Simulation summary

Task: estimate the rSCAN result for As4CoRh3S4 (space group R3, No. 146) (remark: doubtful: it includes the strain energy of another functional's geometry).
Answer: E_form -0.66 eV/atom

Q: What does PBEsol+DMFT give for CuGa2Ir4Mn (space group P4/mmm, No. 123) (remark: not the ground state)?
A: The maximum long-time d-shell magnetic moment in the paramagnetic phase is 3.485 μ_B and the largest instantaneous d-shell magnetic moment is 3.670 μ_B.

Q: What does DFT (PBEsol) give for NbFe2Au8 (space group C2/m)?
A: The E_form is 0.04 eV/atom.

Q: What does DFT (PBEsol) give for Al3GaMn4Nb4Ru4 (space group P-43m, No. 215)?
A: The atomic volume is 13.8 Å^3/atom.